| Crystal | Space group | Method | Remark | Formation energy [eV/atom] |
|---|---|---|---|---|
| Fe₂TaZr | No. 123 | hybrid DFT (HSE06) | doubtful | 0.06 |
| Mo₂W₂Ge₃Si₅ | No. 99 | DFT-PBEsol | - | -0.36 |